Calculated properties

1. tetragonal WNb2HfN2 (space group P4mm): DFT-r2SCAN lattice constant a 3.119 Å, lattice constant c 8.224 Å
2. orthorhombic Zn2CdSTe2 (space group C222), Bi_Te, Bi doping level: 12.5%: DFT-r2SCAN lattice constant a 4.238 Å, lattice constant b 7.121 Å, lattice constant c 9.870 Å, mean distance from the doped site to its 4 nearest neighbours 2.776 Å, change in volume per atom 0.404 %
3. cubic NaKRbSb (space group F-43m), Sn_Sb, 1 of 8 replaced: DFT-r2SCAN lattice constant a 8.234 Å, mean distance from the doped site to its 8 nearest neighbours 3.586 Å, change in volume per atom 1.268 %
4. TiInAgS3, (010) slab, thickness ≈ 8 Å, indices referred to the ordered cell: DFT-PBEsol lattice constant a 3.444 Å, lattice constant b 9.592 Å, mean distance to the nearest neighbour 2.415 Å, height between the outermost atoms 5.290 Å